## Sn2PbSSeTe (space group I4mm)
DFT (PBEsol) results
alloy formation enthalpy from the I4mm parent compounds Pb3SSeTe and Sn3SSeTe: -11.48 meV per atom